Calculations on the (0001) facet of AlZr3 [P63/mmc, #194] (thickness t = 10.0 Å) with rSCAN (remark: doubtful: it includes the strain energy of another functional's geometry) yield a surface energy σ of 1.77 J m-2.

Calculations on the (11-20) surface of PdTe2 [P-3m1] (8.1 Å film) with PET-OMAD-S (machine-learned potential) yield a surface energy σ of 0.73 J m-2.

Calculations on the (111) surface of Cu2O [Pn-3m] (10.0 Å film) with DFT-LDA (remark: doubtful: it includes the strain energy of another functional's geometry) yield a surface energy σ of 1.14 J m-2.

Calculations on the (111) surface of NaPb3 [Pm-3m] (14.0 Å film) with r²SCAN yield a surface energy σ of 0.34 J m-2.

Experimentally, Cd (phase not stated) has a mean surface energy of 0.675 J/m² (563 to 573 K). Calculations on the (10-11) facet of hexagonal close-packed Cd (thickness t = 11.9 Å) with PET-MAD-S 1.6 (machine-learned potential) (remark: doubtful: the cells may differ in a second way, such as a distortion that only some of them made, so their differences needn't come from the stated change) yield a surface energy σ of 0.53 J m-2.

Calculations on the (111) facet of In3La [Pm-3m, #221] (thickness t = 5.4 Å) with SevenNet-l3i5 (machine-learned potential) yield a surface energy σ of 0.48 J m-2.

As measured, Co (Fm-3m) has a mean surface energy of 2.282 J/m² (high temperature, near melting point). Calculations on the (110) facet of fcc Co (thickness t = 16.2 Å) with SevenNet-0 (machine-learned potential) yield a surface energy σ of 2.28 J m-2.

Calculations on the (0001) surface of hcp Rh [P63/mmc] (8.7 Å film) with MEAM (force field) yield a surface energy σ of 2.53 J m-2.

With MACE-MPA-0 (machine-learned potential), we obtain for the (100) facet of PdLaKO3 [C2/m, #12] (thickness t = 13.0 Å) a surface energy σ of 0.54 J m-2.

With MACE-MPA-0 (machine-learned potential), we obtain for the (001) facet of tetragonal rutile VO2 (thickness t = 7.0 Å) a surface energy σ of 1.36 J m-2.

With PET-OMat-S (machine-learned potential), we obtain for the (0001) facet of rhombohedral V2O3 (thickness t = 9.6 Å) a surface energy σ of 1.33 J m-2.

With GGA-PBE, we obtain for the (100) facet of α-PbO2-type GeO2 (thickness t = 4.3 Å) (remark: doubtful: it includes the strain energy of another functional's geometry) a surface energy σ of 1.26 J m-2.

Calculations on the (110) facet of ordered Hf0.5Zr0.5O2 [I41/a, #88] (thickness t = 5.4 Å) with MACE-MPA-0 (machine-learned potential) yield a surface energy σ of 1.47 J m-2.

With MACE-MPA-0 (machine-learned potential), we obtain for the (110) facet of thortveitite-type In2Ge2O7 (thickness t = 10.6 Å) a surface energy σ of 0.73 J m-2.

Calculations on the (001) facet of MnP-type NiSi (thickness t = 13.7 Å) with DFT-LDA yield a surface energy σ of 2.22 J m-2.

Calculations on the (10-10) facet of Fe2Mn [P-3m1, #164] (thickness t = 10.2 Å) with MACE-MPA-0 (machine-learned potential) yield a surface energy σ of 2.75 J m-2.

With GGA-PBE, we obtain for the (100) facet of ordered PbS0.8Se0.2 [Immm, #71] (thickness t = 8.6 Å) a surface energy σ of 0.22 J m-2.

With GGA-PBEsol, we obtain for the (10-10) facet of MnNb [R-3m, #166] (thickness t = 6.0 Å) (remark: doubtful: it includes the strain energy of another functional's geometry) a surface energy σ of 2.24 J m-2.

Calculations on the (010) facet of VTiSi4 [Amm2, #38] (thickness t = 8.6 Å) with GGA-PBEsol yield a surface energy σ of 2.00 J m-2.

With GGA-PBE, we obtain for the (100) facet of Ni2HfSi2 [I4/mmm, #139] (thickness t = 3.7 Å) a surface energy σ of 2.18 J m-2.

Calculations on the (001) facet of orthorhombic HfSrO3 [Pnma, #62] (thickness t = 8.6 Å) with GGA-PBE (remark: doubtful: it includes the strain energy of another functional's geometry) yield a surface energy σ of 1.26 J m-2.

Calculations on the (110) facet of ReTe2 [Pa-3, #205] (thickness t = 9.2 Å) with PET-OMAD-S (machine-learned potential) yield a surface energy σ of 0.86 J m-2.

With CHGNet 0.3.0 (machine-learned potential), we obtain for the (101) surface of RbFe2As2 [I4/mmm] (7.2 Å film) a surface energy σ of 0.46 J m-2.

Calculations on the (001) facet of RbSO2F [P21/m, #11] (thickness t = 20.4 Å) with PBE+D3(BJ) (remark: doubtful: it includes the strain energy of another functional's geometry) yield a surface energy σ of 0.17 J m-2.